{"compound": "orthorhombic CuPt2NiAl4", "space_group": "Pmmm", "method": "DFT (r2SCAN)", "average bond length from Cu to its 8 closest atoms [Å]": 2.562}